DFT results

We ran optB88-vdW on MoSSe (space group P6̄m2) (under uniaxial strain of -1.5% in the [112̄0] direction, other dimensions fixed) and found that its hole eff. mass (directional harmonic avg.) is 0.824 m_0.